Simulation summary

Formula & System & Functional & Remark & Quadrupole coupling eQVzz/h of ¹⁷O [MHz] \\
\hline
baddeleyite-type hafnium oxide & nearest-neighbor Sc(Hf)–Ta(Hf) pair, charge -1, spin 1/2, about C1 symmetry, nucleus: O with 3 Hf at 2.13 to 2.25 Å and 1 Ta at 2.18 Å, 2.18 Å from the atom with the most spin & r2SCAN on HSE06 geometries & the sign means little, as η is near 1 & 1.03 \\